Within DFT (r2SCAN), Ni substituting for Al at the metastable form of the coincidence interface of NiAl(110) with N-terminated wurtzite AlN(000-1) (most stable site, one antisite atom per 0.93 nm², matched at 8:11 surface cells, rotated by 12.4°, AlN strained by 3.7% and -2.7%) (remark: an idealized interface, with no sites tried inside the AlN; the clean interface may be only metastable) is found to have a shortest Ni-Ni distance from the antisite atom of 2.40 Å, a shortest Ni-Al distance from the antisite atom of 2.44 Å, a Bader charge of the Ni antisite atom of -0.72 e, a Hirshfeld magnetic moment of the Ni antisite atom of 0.00 μB and a Voronoi volume of the Ni antisite atom of 11.5 Å³.